Within r2SCAN+rVV10, neutral Mo_{S} (site 3 of 5) in Mo3S5Se (space group P3m1, #156) (36-atom cell, from the pure elements) is found to have a ΔEf of 5.2 eV. Neutral Vac_{Zn} (site 3 of 3) in CaZn11 (space group I4_1/amd, #141) (24-atom cell, Ca-rich) was studied in HSE06 (remark: doubtful: it includes the strain energy of another functional's geometry), where its ΔEf equals 0.6 eV. Within LAK, neutral Cu_{i} in AcHgO6I (space group P312, #149) (27-atom cell, from the pure elements) (remark: doubtful: it includes the strain energy of another functional's geometry) is found to have a ΔEf of 2.4 eV. Within HSE06, neutral C_{i} in SrRh6Ge3Si (space group P-6m2, #187) (33-atom cell, from the pure elements) (remark: doubtful: it includes the strain energy of another functional's geometry) is found to have a ΔEf of 2.1 eV. Neutral P_{i} in Al6BP7 (space group R3m, #160) (42-atom cell, from the pure elements) was studied in LDA (remark: doubtful: it includes the strain energy of another functional's geometry), where its ΔEf equals -0.2 eV. Neutral Se_{Pb} (site 2 of 5) in Pb5Sn3SSe7 (space group Pm, #6) (32-atom cell, from the pure elements) was studied in PBEsol, where its ΔEf equals 2.0 eV. A neutral N vacancy in Ti4InBiN2 (space group P-6m2) (32-atom cell, from the pure elements) was studied in HSE06 (remark: doubtful: it includes the strain energy of another functional's geometry), where its ΔEf equals 4.4 eV. Within PBEsol, neutral Vac_{N} (site 2 of 3) in Ti2CrN3 (space group P-3m1, #164) (48-atom cell, from the pure elements) is found to have a ΔEf of 1.8 eV.